According to PBE, Mg3Cd3SeTe5 (space group P3m1) (+3% shear strain between [11-20] and [1-100]) has a CBM effective mass of 0.12 m_0.
According to PBE+U, KAg₂CoO₃ (space group Pnma) has an average volume per atom of 18.6 Å3/atom.
At the PBE level, wurtzite SiGe (space group P63mc) shows a softest optical mode frequency at q = 0 (negative if unstable) of 70.58 1/cm.
According to r2SCAN, Ti₆BC₃ (space group Amm2) has an average DOS within approximately ±0.2 eV of the Fermi level of 0.797 states/eV per atom.
At the GFN1-xTB (tight binding) level, Ti₄VCN₄ (space group R3m) (+0.75% biaxial strain in the (0001) plane) shows an average volume per atom of 8.9 Å3/atom.
According to PBE, an atomically thin sheet of FeSe (-1% uniaxial strain along a shortest lattice vector) (remark: doubtful; without LO-TO splitting) has a top zone-centre optical mode of 332 1/cm.
According to r2SCAN, Ta₂O₅ (space group Cmmm) (+1.5% biaxial strain in the (001) plane) has a ΔE vs. the undeformed cell of 11.23 meV atom⁻¹ and a mean in-plane normal stress in the tension-positive convention of 8.364 GPa.
According to r2SCAN, Sc₂TeSe (space group P3m1) (-2.25% uniaxial strain along [1-100]) has an average DOS within approximately ±0.4 eV of the Fermi level of 0.543 states/eV per atom.
According to LAK, AgCrO₂ (space group C2/m) has a largest local spin magnetic moment μ_spin of 2.815 μB.
According to r2SCAN, breithauptite (NiSb) (space group P6₃/mmc) (+2% biaxial strain in the (0001) plane, other dimensions held) has a mean nearest-neighbour distance of 2.604 angstrom, a shortest Ni nearest-neighbour distance of 2.565 angstrom and a longest Ni–X distance (X = first-shell neighbor) of 2.644 angstrom.
According to r2SCAN, CoTe (space group P6₃/mmc) has a calculated density of 9.004 g/cm³, a mean nearest-neighbour distance of 2.597 angstrom, a unit-cell edge length a of 3.863 angstrom, a unit-cell parameter c of 5.324 angstrom and an average Co-site bond length (8 nearest neighbors) of 2.613 angstrom. When it is measured, the density is 8.8 g/cm³ (hexagonal, 298 K) and a = 3.89 Å (NiAs type, nominal composition).
At the MACE-MPA-0 (machine-learned potential) level, LiAlTe₂ (space group R3m) shows a B_0 of 29 GPa.
According to LDA, AgCu₂Sb (space group F4̄3m) has an average DOS within approximately ±0.2 eV of the Fermi level of 0.327 states/eV per atom and a mean Fermi velocity ⟨v_F⟩ of 6.352 10⁵ m/s.
At the mBJ level, orthorhombic Ag₂SO₄ (space group Fddd) shows a hole eff. mass (directional harmonic avg.) of 1.874 m_0.
According to PBEsol, In₂Ga₂AsSb₃ (space group R3m) has an average DOS within approximately ±0.2 eV of the Fermi level of 0.081 states/eV per atom.
At the r2SCAN level, a sheet of PtSe2 (remark: without LO-TO splitting) shows a top zone-centre optical mode of 232 1/cm.